Q: What does r2SCAN give for trigonal TaCo3Ga2 (space group #164)?
A: The plasma frequency is 2.11 eV, the rms Fermi velocity is 3.10 ×10⁵ m/s, the resistivity times mean free path is 40.5 ×10⁻¹⁶ Ω m², the lowest plasma frequency is 2.01 eV, the highest plasma frequency is 2.31 eV and the resistivity times mean free path along best axis is 39.7 ×10⁻¹⁶ Ω m².

Q: What does r²SCAN+rVV10 give for monoclinic LiThBr5 (space group #15)?
A: The nearest neighbours (Li–Br) is 2.52 Å and the nearest neighbours (Th–Br) is 2.80 Å.

Task: estimate the r2SCAN result for monoclinic Bi2InO4F (space group #12).
Answer: mean electron effective mass 0.52 electron masses

Q: What does r²SCAN+rVV10 give for trigonal NaInPaBr6 (space group #163)?
A: The electron density of states mass is 14 m_e, the effective density of conduction states at 300 K is 1.3e+21 per cm³, the distance to the next conduction band of its spin is 0.00 eV, the distance to the conduction bottom of the other spin is 0.42 eV, the hole density of states mass is 18 m_e and the effective density of valence states at 300 K is 1.9e+21 per cm³.

Task: estimate the r2SCAN result for Pt4Cu3Ge (space group I4/mmm).
Answer: mean Bader basin volume (Pt) 17.1 Å³, mean Bader basin volume (Cu) 10.1 Å³ and mean Bader basin volume (Ge) 11.2 Å³

Q: What does r2SCAN give for ZrPdSb (space group Pnma)?
A: The bulk modulus is 139 GPa.

Q: What does r2SCAN give for LaCuOTe (space group P4/nmm)?
A: The electrons per atom (filled shells, La 5d) is 1.4, the band centre from the valence band top (filled shells, La 5d) is -4.33 eV, the electrons per atom (filled shells, La 4f) is 0.2, the band centre from the valence band top (filled shells, La 4f) is -3.32 eV, the electrons per atom (filled shells, Cu 3d) is 9.9 and the band centre from the valence band top (filled shells, Cu 3d) is -2.46 eV.

Task: estimate the HSE06 result for monoclinic Nb2Te6I (space group #14).
Answer: calculated band gap 1.0 eV

Task: estimate the r2SCAN result for Ba2ErSbO6 (space group Fm-3m).
Answer: electrons per atom (filled shells, Ba 5p) 5.9, band centre from the valence band top (filled shells, Ba 5p) -10.57 eV, electrons per atom (filled shells, Er 5d) 1.4, band centre from the valence band top (filled shells, Er 5d) -2.51 eV, electrons per atom (filled shells, Sb 5s) 0.7 and band centre from the valence band top (filled shells, Sb 5s) -7.29 eV

Q: What does r2SCAN give for rhombohedral Sc2Zr4Ti (space group #160)?
A: The states at the Fermi level per eV per atom of its element (Sc 3d) is 0.99, the states at the Fermi level per eV per atom of its element (Zr 4d) is 0.90 and the states at the Fermi level per eV per atom of its element (Ti 3d) is 0.71.

Q: What does r²SCAN+U give for orthorhombic MnSn2SbO8 (space group #65)?
A: The electron mass (along a) is 0.80 m_e, the electron mass (along b) is 3.6 m_e and the electron mass (along c) is 4.4 m_e.

Task: estimate the r²SCAN+rVV10 result for triclinic C24H23BrO3 (space group #1).
Answer: formation energy -0.1 eV per atom

Task: estimate the r2SCAN result for cubic Cu3MgScSe4 (space group #215).
Answer: elastic constant (C11) 92.6 GPa, elastic constant (C12) 48.2 GPa and elastic constant (C44) 24.5 GPa

Task: estimate the r²SCAN+U shifted to the HSE06 gap result for rhombohedral Ba2LaUO6 (space group #148).
Answer: refractive index at long wavelengths 1.98, electronic permittivity 3.94, refractive index at 589 nm 2.02, birefringence at long wavelengths 0.030, birefringence at 589 nm 0.032 and Abbe number 37

Q: What does r²SCAN+U+rVV10 give for Co2(SeO3)Cl2 (space group P21/m)?
A: The electrons per atom (filled shells, O 2p) is 4.9 and the band centre from the valence band top (filled shells, O 2p) is -3.70 eV.

Q: What does r2SCAN give for orthorhombic Y3ZnS2 (space group #71)?
A: The interband ε2 (3 eV) is 6.4 and the interband ε2 (5 eV) is 5.0.

Q: What does r2SCAN give for monoclinic KCoTiSe3 (space group #11)?
A: The quadrupole coupling size (Co) is 28.4 MHz, the highest NQR line (Co) is 5.99 MHz, the field gradient Vzz (Ti) is -2.09 ×10²¹ V/m², the field gradient's asymmetry (Ti) is 0.01, the quadrupole coupling size (Ti) is 12.5 MHz and the highest NQR line (Ti) is 2.67 MHz.

Task: estimate the r²SCAN+U result for tetragonal Mg6NiMnO8 (space group #123).
Answer: net magnetic moment 0.0 μB per atom

Q: What does r²SCAN+rVV10 give for triclinic C14H7NaO8 (space group #2)?
A: The elastic constant (C44) is 23.0 GPa, the elastic constant (C55) is 14.9 GPa, the elastic constant (C66) is 9.4 GPa, the elastic constant (C14) is 6.8 GPa, the elastic constant (C15) is -4.5 GPa and the elastic constant (C16) is -0.8 GPa.

Q: What does r2SCAN give for Ge3O4 (space group P42/mbc)?
A: The bulk modulus is 88 GPa.

Q: What does r2SCAN give for tetragonal Mg5Ag4Al4 (space group #87)?
A: The interband ε2 (0.5 eV) is 162, the interband ε2 (0.75 eV) is 98, the interband ε2 (1 eV) is 55, the interband ε2 (1.25 eV) is 36, the interband ε2 (1.5 eV) is 30 and the interband ε2 (2 eV) is 21.

Task: estimate the r²SCAN+rVV10 shifted to the HSE06 gap result for monoclinic Rb2PmDySe4 (space group #10) (remark: 4f levels left out).
Answer: calculated onset above band gap 0.63 eV, onset of direct absorption at 10 per μm 3.42 eV, direct absorption at 589 nm 0.00 per μm and efficiency of an ideal solar cell 0.5 μm thick by direct absorption 2.4 %

Q: What does r²SCAN+rVV10 shifted to the HSE06 gap give for monoclinic C4H10Cu2I2N2 (space group #15)?
A: The refractive index at long wavelengths is 1.89, the electronic permittivity is 3.56, the refractive index at 589 nm is 1.93, the birefringence at long wavelengths is 0.081, the birefringence at 589 nm is 0.091 and the Abbe number is 28.

Q: What does r2SCAN give for Zn12Sn (space group I4/mmm)?
A: The mean Bader basin volume (Zn) is 14.9 Å³ and the mean Bader basin volume (Sn) is 23.9 Å³.